{"formula": "bulk solid phase of ZrF₄", "sg": "C2/c", "case": "etch reaction ZrF4(s) + CH3COOH(g) → ZrF3(CH3COO)(g) + HF(g)", "xc": "r2SCAN+rVV10", "ΔE_overall per atom removed [eV]": 2.69}
{"formula": "GaF₃(011̄2) surface at its five-coordinated site", "case": "reaction Ga* + 3 F* + 2 CH3SH(g) → Ga vacancy + GaF(SCH3)2(g) + 2 HF(g) at a top Ga atom (originally bonded to 5 F), 2.01 nm² cell", "xc": "r2SCAN+rVV10", "remark": "this method missed its lab check on which materials etch", "ΔE_overall per atom removed [eV]": 4.33}
{"formula": "NiCl₂(101̄4) with one added NiCl₂ unit", "case": "reaction Ni* + 2 Cl* + DME(g) → NiCl2(DME)(g) (DME = 1,2-dimethoxyethane) at the added Ni atom (originally bonded to 4 Cl), 1.44 nm² cell", "xc": "HSE06-D3(BJ)//r2SCAN+rVV10", "remark": "not checked against measurements", "ΔE_overall per atom removed [eV]": 0.12}
{"formula": "bulk solid phase of LaCl₃", "sg": "P63/m", "case": "etch reaction LaCl3(s) + 2 HBr(g) → LaClBr2(g) + 2 HCl(g)", "xc": "RPBE//r2SCAN+rVV10", "remark": "only r2SCAN+rVV10 has a lab check's verdict", "ΔE_overall per atom removed [eV]": 1.41}
{"formula": "SnF₄ (001) surface", "case": "reaction Sn* + 4 F* + THF(g) → Sn vacancy + SnF4(THF)(g) at a top Sn atom (originally bonded to 6 F), 1.65 nm² cell", "xc": "RPBE//r2SCAN+rVV10", "remark": "not checked against measurements", "ΔE_overall per atom removed [eV]": 0.94}
{"formula": "CrF₃(011̄2) surface at its five-coordinated site", "case": "reaction Cr* + 3 F* + 2 Ga(NMe2)3(g) → Cr vacancy + CrF(NMe2)2(g) + 2 GaF(NMe2)2(g) at a top Cr atom (originally bonded to 5 F), 1.27 nm² cell", "xc": "rev-vdW-DF2//r2SCAN+rVV10", "remark": "r2SCAN+rVV10 missed its lab check on which materials etch; includes a rearrangement of the surface; its electronic state is in doubt", "ΔE_overall per atom removed [eV]": 4.16}
{"formula": "bulk solid phase of HfF₄", "sg": "C2/c", "case": "etch reaction HfF4(s) + Hdmae(g) → HfF3(dmae)(g) + HF(g) (dmae = 2-dimethylaminoethoxide)", "xc": "HSE06-D3(BJ)//r2SCAN+rVV10", "remark": "only r2SCAN+rVV10 has a lab check's verdict", "ΔE_overall per atom removed [eV]": 2.09}
{"formula": "surface site with coordination number 5 on α-AlF₃(011̄2)", "case": "reaction Al* + 3 F* + CF3COOH(g) → Al vacancy + AlF2(CF3COO)(g) + HF(g) at a top Al atom (originally bonded to 5 F), 1.92 nm² cell", "xc": "RPBE//r2SCAN+rVV10", "remark": "r2SCAN+rVV10 missed its lab check on which materials etch", "ΔE_overall per atom removed [eV]": 3.16}